DFT results

r²SCAN+rVV10 predicts that the reaction 1/2 Br2(g) → Br(surface) on clean Al(110) surface after uptake of 13.3 Br atoms/nm² (0.90 nm² slab cell) (remark: this method missed its lab check; a rebuilt layer, which a real surface needn't reach) has an avg. reaction energy, zero to current coverage of -1.99 eV and a ΔE$_r$ averaged over the coverage interval starting at 8.9 nm⁻² and ending at this coverage of -1.84 eV.

rev-vdW-DF2 gives the Si-terminated NiSi$_2$(111) slab with Hf substituted at one Si site 4.6 Å below the surface a height h of Hf above the top atoms of the bare surface of -4.52 angstrom, a Hf off-centering distance of 0.09 angstrom, a closest hafnium–nickel contact distance of 2.47 angstrom, a closest hafnium–silicon contact distance of 2.75 angstrom, a Bader net atomic charge Q(Hf) of 1.41 e and a maximum host-atom displacement Δr$_{max}$ of 0.28 angstrom.